1. tetragonal Ta2Se(001) with a face-centered cubic Au(111) overlayer, lattice match 2: r2SCAN+rVV10 ideal work of separation (W_sep) 0.812 J/m^2, shortest distance across the interface 2.84 angstrom, junction contact potential 1.51 eV
2. trigonal MgI2(0001) with a trigonal SnS2(0001) overlayer, lattice match 2: r2SCAN+rVV10 ideal work of separation (W_sep) 0.189 J/m^2, shortest distance across the interface 3.71 angstrom, interface dipole 0.0987 eV